Calculated properties

* LiZnSH (R-3m, rhombohedral): PBEsol m_h* (harmonic average over directions) 0.582 m0, G_H 24.19 GPa, E_VRH 60.94 GPa, c11 93.78 GPa, c12 35.63 GPa
* ZrSnTe4 (P2/m, monoclinic): SOGGA (remark: doubtful) density of states N(E) averaged over approximately E_F ± 0.2 eV 0.421 states/eV per atom